4H-SiC (P63mc) with V on 6.25% of the Si sites (3.0×10²¹ cm⁻³), periodic array of neutral dopants, site beside 4 C (quasi-cubic), at the undoped r2SCAN lattice, no spin-orbit coupling
functional: TASK on r²SCAN geometries
remark: not checked against measurements
theoretical mean energy of the third-lowest majority-spin impurity band in the gap (above the valence band edge): 2.89 eV
theoretical bottom of the third-lowest majority-spin impurity band in the gap (above the valence band edge): 2.59 eV
theoretical top of the third-lowest majority-spin impurity band in the gap (above the valence band edge): 3.03 eV
filling of the third-lowest majority-spin impurity band in the gap: 0.0 %
share on V of the third-lowest majority-spin impurity band in the gap: 66 %
share on V's neighbors of the third-lowest majority-spin impurity band in the gap: 10 %